- AlN, layered hexagonal, buckling suppressed by constraint, cation-site dopants Mg (8.33%) and Ti (8.33%), epitaxial constraint: wurtzite-phase (0001), biaxial strain 0%, single quasirandom configuration, Al40Mg4Ti4N48: r2SCAN+rVV10 Al effective coordination number 3.6, mean bond length around Al 1.836 Å, Mg effective coordination number 4.0, mean bond length around Mg 1.966 Å, Ti effective coordination number 4.0, mean bond length around Ti 1.899 Å
- clean Ru(0001) surface, reaction Ru(chd)(CO)3 → Ru(chd)(CO)2* + CO* (Ru(chd)(CO)3 = tricarbonyl(1,3-cyclohexadiene)ruthenium) at a full inhibitor layer of butanal (bound by butanal → C4H7O* + ½ H2; 3.8 per nm²), less one molecule per cell,, simulation cell cross-section 1.57 nm²: rev-vdW-DF2//r2SCAN+rVV10 (remark: not checked against measurements; the inhibitors move aside, over an unknown barrier) energy of the adsorbed products relative to the separated reactants -2.76 eV